Computed values

According to PBE+D3(BJ), WMoTa2S8 in P3m1 (-1.5% biaxial strain in the (0001) plane) has an out-of-plane strain normal to (0001) of 0.336 %. According to MACE-MPA-0 (machine-learned potential), Sc2InGaS6 in R3 has a formation energy from the elements of -1.16 eV/atom.